Simulation summary

Compound & System & Method & Remark & Surface energy [J/m²] \\
\hline
(211) surface of antipolar orthorhombic (Pbca) Hf0.5Zr0.5O2 & long axis a, with water at a chemical potential of -1.0 eV from a free molecule's energy at 0 K, lowest termination found & r2SCAN+rVV10 & this method missed its lab check & 1.18 \\
exposed (-111) plane of monoclinic ZrO$_{2}$ (P21/c) & with water at a chemical potential of -1.5 eV from a free molecule's energy at 0 K, lowest termination found & r2SCAN+rVV10 & this method missed its lab check & 1.34 \\